First-principles data

TASK predicts that interstitial H near the interface of SiO2 on relaxed Si0.25Ge0.75(001) (8.6 Å into the Si0.25Ge0.75 from interface 1, bonded to 1 Ge + 1 Si at charge +1, bonded to 1 Si at charge -1) (remark: one site in one model; the same calculation in HSE06 missed its lab check) has an effective electron correlation energy, U_eff, of the defect in charge state 0 of -0.40 eV.